When the isolated neutral Cs–Lu diatomic system (lowest-energy spin-unrestricted solution found) is calculated with scalar-relativistic MP2 (remark: unlike r2SCAN's), the number of spin-up minus spin-down electrons with the atoms 1.4 Å apart is 2, the number of spin-up minus spin-down electrons with the atoms 1.5 Å apart is 2 and the number of spin-up minus spin-down electrons with the atoms 1.6 Å apart is 2.

We ran ωB97M-V/SMD//B3LYP-D4 on the first transition structure for scission of the Si-Ge bond of Si(OH)3-GeH3, a molecular model of SiGe, by the F⁻ ion in water (3 further explicit waters, etchant at 1 mol/L, associative path; at this point: Si-F forms) and found that its Wiberg bond index of the Si–Ge bond to the leaving group is 0.85, its net atomic charge of the silicon centre from intrinsic atomic orbitals is 1.58 e, its q_IAO(leaving Ge) is 0.10 e and its Wiberg bond index of the forming Si–F bond is 0.23.

We ran PBEsol on Cu 4-atom cluster on the bare (001) face of tetragonal W2N (β-Mo2N-type) (most stable cluster geometry obtained, surface reaction not included) (remark: the same calculation in r2SCAN+rVV10 missed its lab check; the surface is metastable, as it has a lower form) and found that its −E_form per atom of the adsorbed cluster, relative to isolated adatoms (positive = stable) is 0.00 eV, its adatom detachment energy (one atom, final state an isolated adatom) is 0.21 eV, its formation energy per atom relative to the bulk metal is 0.16 eV, its cohesive energy per atom of the adsorbed cluster, including its bonding to the surface, vs. free atoms (positive = bound) is 3.91 eV and its binding energy relative to separate adsorbed clusters of 2 and 2 atoms (positive if bound) is 1.33 eV.

We ran PBE0-D3(BJ)/SMD//B3LYP-D4 on the aqueous cleavage of the Si-N bond of Si(OSiH3)(NH2)2-NHSiH3 (a cluster model of silicon oxynitride) by HF2⁻ (3 further explicit waters, etchant at 1 mol/L, associative path) (remark: this method missed its lab check; the change with temperature is unreliable; probably overstates the barrier, as another protonated group would leave first; ωB97M-V's Si-N barriers are far below those from measured etch rates) and found that its decadic logarithm of the Eyring–Polanyi rate per bond in s⁻¹ at 80 °C with etchant at 1 mol dm⁻³ is 1.1.

We ran transition-state theory on r2SCAN+rVV10 on Cu adatom (single) on Cu(111), top layer Cu_3Pt in composition (remark: not checked against measurements; the added element's arrangement is assumed) and found that its per-path rate constant for hopping in the lowest-barrier direction at 25 °C is 3.6e+10 s⁻¹ and its per-path rate constant for hopping in the lowest-barrier direction at 100 °C is 8.4e+10 s⁻¹.

We ran ωB97M-V//ωB97X-D3(BJ) on gaseous SnFBr2 (name: dibromofluorotin) (remark: not checked against measurements) and found that its VIE is 9.59 eV, its IE_ad is 8.69 eV, its EA_v is 3.34 eV, its adiabatic EA is 4.05 eV and its E(neutral) − E(anion) at the anion's equilibrium geometry is 4.44 eV.

When a Ga atom (in C6H19GaN3; bonded to 3 N, and to O of the surface) of reacted Ga(NMe2)3 (turned into C6H19GaN3 (with H from the slab, on O)) on α-cristobalite SiO2(101) surface with 4.9 single silanol groups per nm² (0.61 nm⁻² coverage) is calculated with HSE06 ΔSCF on r2SCAN+rVV10 geometries (remark: not checked against measurements; other products may be lower), the core-level Ga 2p3/2 binding-energy shift (relative to Ga bonded to 3 N in gaseous Ga(NMe2)3) is 0.55 eV.

We ran optB88-vdW//rev-vdW-DF2 on the reaction H2* → 2 H* on Si-terminated IrSi(011) (axes b < a < c) (remark: the same calculation in rev-vdW-DF2 missed its lab check; the saddle is mainly another motion than the bond's breaking) and found that its activation energy (Ea) relative to the adsorbed reactant state is 0.43 eV and its apparent activation energy relative to the gas-phase reactant is 0.36 eV.

When the reaction Br(g) → Br(surface) on initially bare NiSi(010), in the setting Pnma, whose b is the shortest axis, after adsorbing 7.1 Br per nm² (1.13 nm² cell) is calculated with rev-vdW-DF2//r2SCAN+rVV10 (remark: not checked against measurements; a rebuilt layer, which a real surface needn't reach; the starting surface has a lower form), the cumulative average reaction energy up to this coverage, starting from zero is -2.93 eV.

We ran r2SCAN+rVV10 on a surface Si atom (bonded to 3 Si, and to O of the adsorbate; 1.9 Å below the adsorbate-free surface's top heavy atom; one of 2 alike) beside reacted Hf(OMe)4 (turned into C4H12Cl2HfO4 (with Cl2 from the slab, on Si)) on Si(100)-(2×1) with two Cl atoms per dimer, one at each end (0.85 nm⁻² coverage) (remark: other products may be lower) and found that its shortest Si-Si bond distance is 2.34 Å, its max. Si-Si bond distance is 2.41 Å and its length of the Si-O bond to the adsorbed species is 1.70 Å.

When the reaction HfCpCl3 → Hf(C5H5)Cl2* + Cl* (HfCpCl3 = trichloro(cyclopentadienyl)hafnium) on bare Mo(110) slab (1.12 nm² surface unit cell, gas-phase pressure of 10 Pa) is calculated with transition-state theory on optB88-vdW//r2SCAN+rVV10 (remark: r2SCAN+rVV10 missed its lab check on sticking probabilities; an upper limit; no saddle was found), the base-10 logarithm of the reactive sticking coefficient, 250 °C is 0.0.

We ran HSE06 on r2SCAN geometries on an O atom (bonded to 2 In and 1 Zn; 3.75 Å from the defect) at interstitial H (charge -1; as H on metal; nearest metals In at 1.9 Å, In at 2.0 Å, In at 2.2 Å, Zn at 2.9 Å and In at 3.5 Å) in a-InGaZnO (In:Ga:Zn = 5:1:6) (remark: such values missed their lab check; a learned potential made the glass; usually not the lowest form at this charge; includes a lasting rearrangement of the glass) and found that its oxygen-17 quadrupolar coupling C_Q is 2.95 MHz.